Within r²SCAN, Ca3SnTe4 (space group P4/mmm) is found to have a calculated density of 4.77 g/cm^3, a formation energy with respect to competing phases of 11 meV/atom and a cohesive energy (E_coh) of 3.82 eV atom⁻¹.
Within r²SCAN, La2Rh4Zn3 (space group Cmce) is found to have a calculated density of 9.13 g/cm^3, a formation energy with respect to competing phases of 42 meV/atom, a cohesive energy (E_coh) of 4.42 eV atom⁻¹ and a Fermi-level density of states of 0.39 per eV per atom.
Within r²SCAN+rVV10, Ag2CdSiTe3Se (space group P1) is found to have a calculated density of 5.76 g/cm^3, a formation energy with respect to competing phases of 33 meV/atom and a cohesive energy (E_coh) of 3.08 eV atom⁻¹.
Within r²SCAN, Zr3Cu4Ge2 (space group P-62m) is found to have a calculated density of 7.85 g/cm^3, a formation energy with respect to competing phases of -16 meV/atom, a cohesive energy (E_coh) of 5.02 eV atom⁻¹ and a Fermi-level density of states of 0.36 per eV per atom.
Within r²SCAN+rVV10, Al5Li5Sr2 (space group Pmmm) is found to have a calculated density of 2.27 g/cm^3, a formation energy with respect to competing phases of 29 meV/atom, a cohesive energy (E_coh) of 2.74 eV atom⁻¹ and a Fermi-level density of states of 0.39 per eV per atom.
Within r²SCAN, β-aluminum fluoride is found to have a calculated density of 2.86 g/cm^3, a formation energy with respect to competing phases of 8 meV/atom and a cohesive energy (E_coh) of 5.42 eV atom⁻¹. In the lab, AlF3 (R-3c) shows a density of 3.07 g/cm³ (288 to 298 K) and a cohesive energy of 2067.5 kJ/mol (298 K, standard enthalpy of atomisation).
Within r²SCAN, GaPdSc (space group Pnma) is found to have a calculated density of 7.10 g/cm^3, a formation energy with respect to competing phases of -45 meV/atom, a cohesive energy (E_coh) of 4.55 eV atom⁻¹ and a Fermi-level density of states of 0.45 per eV per atom.
Within r²SCAN, MnO2Rb (space group P-1) is found to have a calculated density of 4.20 g/cm^3, a formation energy with respect to competing phases of -59 meV/atom and a cohesive energy (E_coh) of 4.38 eV atom⁻¹.
Within r²SCAN+U, CaSiSr (space group Pnma) is found to have a calculated density of 2.85 g/cm^3 and a formation energy with respect to competing phases of -19 meV/atom.
Sb3Se3Te (space group I-43m) was studied in r²SCAN+rVV10, where its calculated density equals 5.93 g/cm^3, its formation energy with respect to competing phases equals 90 meV/atom, its cohesive energy (E_coh) equals 2.86 eV atom⁻¹ and its Fermi-level density of states equals 0.31 per eV per atom.
Within r²SCAN+rVV10, ZrSiO4 (space group I41/amd) is found to have a calculated density of 4.66 g/cm^3, a formation energy with respect to competing phases of -51 meV/atom and a cohesive energy (E_coh) of 7.18 eV atom⁻¹. Measurements on it find a density of 4500 kg/m³ (zircon).
Within r²SCAN, GdSiZn (space group P-6m2) is found to have a calculated density of 6.92 g/cm^3, a formation energy with respect to competing phases of 6 meV/atom, a cohesive energy (E_coh) of 4.07 eV atom⁻¹ and a Fermi-level density of states of 0.40 per eV per atom.
Within r²SCAN, C3OS4Sc8 (space group R-3m) is found to have a calculated density of 3.76 g/cm^3, a formation energy with respect to competing phases of 19 meV/atom, a cohesive energy (E_coh) of 6.21 eV atom⁻¹ and a Fermi-level density of states of 0.24 per eV per atom.
FeGeMn4 (space group C2/m) (spin polarisation off) was studied in r²SCAN, where its calculated density equals 8.90 g/cm^3, its cohesive energy (E_coh) equals 3.10 eV atom⁻¹ and its Fermi-level density of states equals 1.138 per eV per atom.
Within r²SCAN, PbGeO3 (space group R-3) is found to have a calculated density of 6.35 g/cm^3, a formation energy with respect to competing phases of -20 meV/atom and a cohesive energy (E_coh) of 4.69 eV atom⁻¹. When PbGeO3 (phase not stated) is measured, the density is 6.54 g/cm³ (single crystal).
La3Zn3Ge2SbO14 (space group P3) was studied in r²SCAN, where its calculated density equals 5.83 g/cm^3, its formation energy with respect to competing phases equals 0 meV/atom and its cohesive energy (E_coh) equals 5.30 eV atom⁻¹.
Within r²SCAN, AlNiTa4 (space group P4/mcc) is found to have a calculated density of 13.70 g/cm^3, a formation energy with respect to competing phases of 46 meV/atom, a cohesive energy (E_coh) of 6.91 eV atom⁻¹ and a Fermi-level density of states of 0.70 per eV per atom.
Within r²SCAN, Sr2BeSi2O7 (space group P-421m) is found to have a calculated density of 3.90 g/cm^3, a formation energy with respect to competing phases of 2 meV/atom and a cohesive energy (E_coh) of 6.27 eV atom⁻¹.
Within r²SCAN, Ag2Ga2S3Se (space group C2) is found to have a calculated density of 4.94 g/cm^3, a formation energy with respect to competing phases of 3 meV/atom and a cohesive energy (E_coh) of 3.46 eV atom⁻¹.
cubic antiperovskite OPbSr3 was studied in r²SCAN, where its calculated density equals 5.85 g/cm^3, its formation energy with respect to competing phases equals -46 meV/atom and its cohesive energy (E_coh) equals 3.88 eV atom⁻¹.
Within r²SCAN+U, Cu3NaO2 (space group Ibam) is found to have a calculated density of 5.33 g/cm^3 and a formation energy with respect to competing phases of 29 meV/atom.
D024 Pd3Ti was studied in r²SCAN, where its calculated density equals 10.32 g/cm^3, its formation energy with respect to competing phases equals -83 meV/atom, its cohesive energy (E_coh) equals 4.90 eV atom⁻¹ and its Fermi-level density of states equals 0.31 per eV per atom.
Co4Fe2GaSi (space group R-3m) was studied in r²SCAN, where its calculated density equals 8.30 g/cm^3, its formation energy with respect to competing phases equals -8 meV/atom, its cohesive energy (E_coh) equals 4.81 eV atom⁻¹ and its Fermi-level density of states equals 0.16 per eV per atom.
Within OFR2, Fe3Mo2Si (space group R-3m) is found to have a calculated density of 8.76 g/cm^3 and a Fermi-level density of states of 0.77 per eV per atom.
Hf3LaN4 (space group P6_3/mmc) was studied in r²SCAN, where its calculated density equals 11.73 g/cm^3, its formation energy with respect to competing phases equals 43 meV/atom, its cohesive energy (E_coh) equals 7.09 eV atom⁻¹ and its Fermi-level density of states equals 0.30 per eV per atom.
mercury ferrite (HgFe2O4) (space group Fd-3m) was studied in r²SCAN+U, where its calculated density equals 7.31 g/cm^3 and its formation energy with respect to competing phases equals 64 meV/atom.
Within r²SCAN, Be4NaPt5 (space group Pmmm) is found to have a calculated density of 11.15 g/cm^3, a formation energy with respect to competing phases of 248 meV/atom, a cohesive energy (E_coh) of 4.91 eV atom⁻¹ and a Fermi-level density of states of 0.30 per eV per atom.
Fe7Si (space group Fm-3m) was studied in r²SCAN, where its calculated density equals 7.34 g/cm^3, its formation energy with respect to competing phases equals 87 meV/atom, its cohesive energy (E_coh) equals 4.70 eV atom⁻¹ and its Fermi-level density of states equals 0.55 per eV per atom. Experiment gives Fe7Si (phase not stated) a density of 7.49 g/cm³ (initial density of shock-wave samples).
Ba4CaMn2MoO12 (space group R3m) was studied in r²SCAN+U, where its calculated density equals 5.70 g/cm^3 and its formation energy with respect to competing phases equals 11 meV/atom.
Within r²SCAN+U, O4ScW (space group P2/c) is found to have a calculated density of 7.08 g/cm^3.
Within r²SCAN, B2TiW (space group Pmc2_1) is found to have a calculated density of 10.26 g/cm^3, a formation energy with respect to competing phases of 18 meV/atom, a cohesive energy (E_coh) of 7.07 eV atom⁻¹ and a Fermi-level density of states of 0.16 per eV per atom.
Within r²SCAN, scandium monogermanide (ScGe) (space group Cmcm) is found to have a calculated density of 5.12 g/cm^3, a formation energy with respect to competing phases of -40 meV/atom, a cohesive energy (E_coh) of 4.84 eV atom⁻¹ and a Fermi-level density of states of 0.47 per eV per atom.